Simulation summary

## low-cristobalite SiO$_2$(101) carrying 4.9 single silanol (≡Si–OH) sites per nm², etch step (*NH)Si(CH3)3 + HCl(g) → *NH2 + SiCl(CH3)3(g) (HCl breaking the last Si-N back bond), computational cell spanning 1.63 nm² in the surface plane
transition-state theory on RPBE//r2SCAN+rVV10 results
remark: r2SCAN+rVV10 missed its lab check on barriers; a higher saddle may lie on the way; the saddle covers only a later part of the step
common logarithm of the rate in s⁻¹ per empty site for crossing the barrier from the gas at 1 Torr and 25 °C: -12.6
common logarithm of the rate in s⁻¹ per empty site for crossing the barrier from the gas at 1 Torr and 250 °C: -6.6
common logarithm of the rate in s⁻¹ per empty site for crossing the barrier from the gas at 1 Torr and 600 °C: -3.3
log10 of the rate constant in s⁻¹ for reaction from the adsorbed state at 25 °C: -4.5